DFT results

the reaction AlH3(N(CH3)3)* → AlH2(N(CH3)3)* + H* on Rh(111) precovered with 1.9 acac per nm², 1.57 nm² cell, acac: acetylacetonate | optB88-vdW//rev-vdW-DF2 (remark: the same calculation in rev-vdW-DF2 missed its lab check on clean surfaces' barriers) | transition-state energy relative to the gas-phase reactant: -3.52 eV
AlH₃(N(CH₃)₃)* dissociation to AlH₃* and N(CH₃)₃* on a ruthenium (0001) surface precovered with 11.8 F nm⁻², 1.02 nm² of surface per periodic cell | RPBE//rev-vdW-DF2 (remark: any barrier to entering the layer is left out; only an estimate, as no saddle converged) | transition-state energy relative to the gas-phase reactant: -1.05 eV
CH₃OH* decomposition to CH₂OH* and H* on the (211) face of iridium carrying 1.6 acetylacetonate groups per square nanometer, 1.82 nm² cell, acac: acetylacetonate | optB88-vdW//rev-vdW-DF2 (remark: the same calculation in rev-vdW-DF2 missed its lab check on clean surfaces' barriers; the layer has a lower arrangement that the search missed; the layer rearranges into a higher form than its reference, and a lower one may exist; the search may have missed a lower arrangement of the layer; any barrier to entering the layer is left out) | transition-state energy relative to the gas-phase reactant: -0.40 eV
bond-breaking step HCOOH* → HCOO* + hydrogen adatom on molybdenum (321) with a preadsorbed CO density of 9.0 nm⁻², 1.11 nm² of surface per periodic cell | rev-vdW-DF2 (remark: this method missed its lab check on clean surfaces' barriers; the layer has a lower arrangement that the search missed; the search may have missed a lower arrangement of the layer; any barrier to entering the layer is left out) | transition-state energy relative to the gas-phase reactant: -0.51 eV